Calculated properties

Formula	Space group	Method	DOS within ~0.2 eV of E_F [states/eV per atom]	Electron spin polarization in an energy window around E_F [%]	Voigt–Reuss–Hill shear modulus [GPa]	Modulus of elasticity (Hill average) [GPa]	Elastic stiffness constant C11 [GPa]	Elastic stiffness constant C12 [GPa]
Pt5Ni4Cu	P4/mmm	DFT (PBEsol)	1.370	-40.97	97.40	258.0	405.2	156.0